Calculated properties

At the HSE06 level, rhombohedral Zn₂Mg₂SeTe₃ in R3m (+2% uniaxial deformation along [112̄0]) shows a volume of 29.8 Å³/atom. According to DD-PBE0, hexagonal ordered Cs₀.₅Rb₀.₅Br in P6̄m2 has a calculated band gap of 6.99 eV. According to r2SCAN, trigonal CdHg₃Zn₄Te₈ (cadmium mercury zinc telluride) in P3m1 has a calculated smallest direct gap of 0.374 eV. According to MS-B86bl, tetragonal Mg-Zn-Ga compound Mg₄Zn₃Ga in P4/mmm (remark: doubtful: it includes the strain energy of another functional's geometry) has an energy of formation of -0.10 eV/atom. According to PBEsol, monoclinic MgMn₃SeTe₃ in C2 has a shear modulus (Hill average) of 10.61 GPa, a Young's modulus (Hill average) of 29.27 GPa, a highest zone-centre vibration of the computed cell of 270.1 cm⁻¹, a largest spin moment on one atom of 4.147 μB, a Poisson's ratio (Hill average) of 0.379 and a longitudinal speed of sound in a polycrystal of 3.374 km/s. At the r2SCAN level, monoclinic Na₃Ag₂AuF₆ (sodium silver gold fluoride) in C2/m shows a shear modulus (Hill average) of 8.90 GPa, a Young's modulus (Hill average) of 25.04 GPa, a highest zone-centre vibration of the computed cell of 516.3 cm⁻¹, a Poisson's ratio (Hill average) of 0.406, a longitudinal speed of sound in a polycrystal of 3.195 km/s and a transverse speed of sound in a polycrystal of 1.270 km/s. At the PBEsol+D3 level, rhombohedral GaAl₃P₂Sb₂ in R3m shows a volume of 24.5 Å³/atom. At the PET-OMat-S (machine-learned potential) level, tetragonal CuTl₃As₂Se₂ in P4̄m2 shows a volume of 29.3 Å³/atom. At the HSE06+D3(BJ) level, rhombohedral La₃N₂ (lanthanum nitride) in R3̄m shows a volume of 21.6 Å³/atom. At the PET-OMAD-S (machine-learned potential) level, CdHg2Zn2Se5 in I-4m2 shows a volume of 25.9 Å³/atom. At the PET-OMat-S (machine-learned potential) level, MnIrGa in I4mm (on the lattice of MnCoGa) shows a lowest optical phonon at the zone centre (negative if imaginary) of 179.2 cm⁻¹. According to PET-OMAD-S (machine-learned potential), Be3Cd2Zn2S7 in R3m has an elastic constant C44 of 25.93 GPa, a Poisson's ratio (Hill average) of 0.315, a longitudinal speed of sound in a polycrystal of 5.454 km/s, a transverse speed of sound in a polycrystal of 2.837 km/s and an elastic Debye temperature of 358.1 K. At the HSE06 level, trigonal V₄Cu₂CN in P3̄m1 shows an energy of formation of -0.43 eV/atom. At the r2SCAN level, tetragonal Nb₂Si (niobium silicide) in I4/mcm (at the lattice parameters of Mo₂Si) shows a resistivity times mean free path, ρλ (along c) of 9.748 10⁻¹⁶ Ω m². At the r2SCAN level, rhombohedral RbScS₂ (rubidium scandium sulfide) in R3̄m shows a calculated smallest direct gap of 2.909 eV. At the PBEsol level, rhombohedral PbCd₅S₆ (lead cadmium sulfide) in R3 shows a lattice constant a of 7.341 Å, a lattice constant c of 20.07 Å, a density of 5.114 g/cm³, a mean distance to the nearest neighbour of 2.533 Å and a mean distance from S to its 4 nearest neighbours of 2.576 Å. At the r2SCAN level, tetragonal Ti-Cu compound TiCu₄ in I4/m shows a calculated band gap of 0.00 eV. According to HSE06, NbZrGe2As2 in P4mm has a density of states within about 0.2 eV of the Fermi level of 0.209 states/eV per atom, a shear modulus (Hill average) of 57.23 GPa, a Young's modulus (Hill average) of 150.8 GPa, an elastic constant C11 of 251.7 GPa, an elastic constant C12 of 88.22 GPa and an elastic constant C13 of 64.63 GPa. At the HSE06 level, orthorhombic Pd-Au-Zn compound Pd₂AuZn in Cmmm shows a volume of 15.2 Å³/atom. According to LDA, cubic Ti₃TaN (titanium tantalum nitride) in Pm3̄m has a lowest optical phonon at the zone centre (negative if imaginary) of 186.2 cm⁻¹. According to HSE12s, WAlB4 in P6/mmm (remark: without LO-TO splitting) has a top optical phonon of 953 cm-1. According to PBEsol, cubic Mg-Ti-Pd-In compound MgTiPdIn in F4̄3m has a volume of 17.3 Å³/atom. At the HSE06 level, W3Mn in Cmmm (remark: doubtful) shows a volume of 15.7 Å³/atom. According to DD-r2SCANH, rhombohedral SnPS₃ in R3̄ (uniaxial [112̄0] strain of -3%, laterally clamped) has a calculated band gap of 2.22 eV.